formula	symmetry	system	experimental value	functional	result
Ti2Al2C3O	P-3m1	-	-	r2SCAN	density 3.88 g/cm³; energy above competing phases 164 meV/atom; cohesive energy 6.36 eV/atom; states at Fermi level 0.13 per eV per atom
monoclinic ZrMgTe3	C2/m, monoclinic	-	-	r²SCAN+rVV10	density 5.15 g/cm³; energy above competing phases 180 meV/atom; cohesive energy 3.93 eV/atom; states at Fermi level 0.07 per eV per atom
monoclinic RuSn2Se6	P21/m, monoclinic	-	-	r2SCAN	density 5.86 g/cm³; energy above competing phases 49 meV/atom; cohesive energy 3.52 eV/atom
KSiC11NF6	Pm	-	-	r²SCAN+rVV10	density 2.41 g/cm³; energy above competing phases 46 meV/atom; cohesive energy 6.32 eV/atom
triclinic RuTiTeO7	P-1, triclinic	-	-	r²SCAN+rVV10	density 5.98 g/cm³; energy above competing phases 8 meV/atom; cohesive energy 5.19 eV/atom
CuNiHfO4	P2/c	-	-	r²SCAN+U	density 8.01 g/cm³; energy above competing phases 67 meV/atom
Cu4In3Al3Te11	C2221	no spin	-	r²SCAN+rVV10	density 5.58 g/cm³; cohesive energy 3.40 eV/atom
orthorhombic RuSr3Sb3	Cmce, orthorhombic	-	-	r2SCAN	density 5.23 g/cm³; energy above competing phases 164 meV/atom; cohesive energy 3.60 eV/atom
monoclinic NbTi3P5	P21/m, monoclinic	-	-	r²SCAN+rVV10	density 4.61 g/cm³; energy above competing phases 68 meV/atom; cohesive energy 5.45 eV/atom; states at Fermi level 0.60 per eV per atom
rhombohedral Cr3TiEuAs5	R3m, rhombohedral	-	-	r2SCAN	density 6.47 g/cm³; cohesive energy 3.81 eV/atom; states at Fermi level 0.307 per eV per atom
triclinic NiMgGe3As4	P-1, triclinic	-	-	r²SCAN+rVV10	density 5.28 g/cm³; energy above competing phases 61 meV/atom; cohesive energy 3.66 eV/atom; states at Fermi level 0.12 per eV per atom
orthorhombic Hf3B	Pmc21, orthorhombic	-	-	r2SCAN	density 12.81 g/cm³; energy above competing phases 11 meV/atom; cohesive energy 6.71 eV/atom; states at Fermi level 0.38 per eV per atom
Ba2CuO2(BO3)	P2/m	-	-	r2SCAN	density 4.92 g/cm³; energy above competing phases 36 meV/atom; cohesive energy 5.53 eV/atom
orthorhombic Ir2ScAgO6	Pnma, orthorhombic	-	-	r2SCAN	density 8.89 g/cm³; energy above competing phases 172 meV/atom; cohesive energy 5.22 eV/atom
SnSe7	C2	-	-	r²SCAN+rVV10	density 4.55 g/cm³; energy above competing phases 119 meV/atom; cohesive energy 2.85 eV/atom
monoclinic Sc2NiSe5	C2/m, monoclinic	-	-	r²SCAN+rVV10	density 4.80 g/cm³; energy above competing phases 171 meV/atom; cohesive energy 4.55 eV/atom; states at Fermi level 0.06 per eV per atom
cubic IrHfBa2O6	Fm-3m, cubic	-	-	r2SCAN	density 9.00 g/cm³; energy above competing phases 11 meV/atom; cohesive energy 6.21 eV/atom; states at Fermi level 0.36 per eV per atom
monoclinic KMn4Fe2O12H	C2/m, monoclinic	-	-	r²SCAN+U	density 4.41 g/cm³; energy above competing phases 21 meV/atom
orthorhombic VO	Pmmn, orthorhombic	-	VO (Fm-3m): density 5.758 g/cm³; VO (cubic, Fm-3m): cohesive energy 6.1555 eV per atom (0 K)	r2SCAN	density 5.72 g/cm³; energy above competing phases 35 meV/atom; cohesive energy 5.98 eV/atom
Ca2TaTe4	Cm	-	-	r2SCAN	density 5.72 g/cm³; energy above competing phases 60 meV/atom; cohesive energy 4.25 eV/atom; states at Fermi level 0.20 per eV per atom
WNiCu2	Pmm2	-	-	r2SCAN	density 12.40 g/cm³; energy above competing phases 50 meV/atom; cohesive energy 5.08 eV/atom; states at Fermi level 0.45 per eV per atom
hexagonal Pb3Y5	P63/mcm, hexagonal	-	-	r²SCAN+rVV10	density 7.62 g/cm³; cohesive energy 4.64 eV/atom; states at Fermi level 0.505 per eV per atom
triclinic TcFeO3	P-1, triclinic	-	-	r²SCAN+U	density 6.14 g/cm³; energy above competing phases 27 meV/atom
monoclinic Cr2O5B	C2/c, monoclinic	-	-	r²SCAN+U	density 4.52 g/cm³; energy above competing phases 24 meV/atom; states at Fermi level 0.35 per eV per atom
Cr4Sb2P3	Pmn21	-	-	r²SCAN+rVV10	density 5.90 g/cm³; energy above competing phases 64 meV/atom; cohesive energy 3.83 eV/atom; states at Fermi level 0.16 per eV per atom
rhombohedral PdRh2Nb	R-3m, rhombohedral	-	-	r2SCAN	density 11.41 g/cm³; energy above competing phases 6 meV/atom; cohesive energy 5.88 eV/atom; states at Fermi level 0.72 per eV per atom
tetragonal AuPdZrYBa	I4mm, tetragonal	-	-	r2SCAN	density 8.07 g/cm³; energy above competing phases 186 meV/atom; cohesive energy 4.38 eV/atom; states at Fermi level 0.78 per eV per atom
trigonal Sn4Ba3Ge2	P-3m1, trigonal	-	-	r2SCAN	density 5.72 g/cm³; energy above competing phases 19 meV/atom; cohesive energy 3.65 eV/atom; states at Fermi level 0.04 per eV per atom
Sr4ScHO5	I-4	-	-	r2SCAN	density 4.41 g/cm³; cohesive energy 5.36 eV/atom
triclinic WTi2O7	P-1, triclinic	treated as non-magnetic	-	r²SCAN+rVV10	density 6.00 g/cm³; cohesive energy 6.76 eV/atom
trigonal Cu3Ru2	P-3m1, trigonal	-	-	r2SCAN	density 10.41 g/cm³; energy above competing phases 46 meV/atom; cohesive energy 4.81 eV/atom; states at Fermi level 0.48 per eV per atom
orthorhombic Ir2CrO7	Immm, orthorhombic	-	-	r²SCAN+rVV10	density 8.11 g/cm³; energy above competing phases 107 meV/atom; cohesive energy 5.07 eV/atom; states at Fermi level 0.26 per eV per atom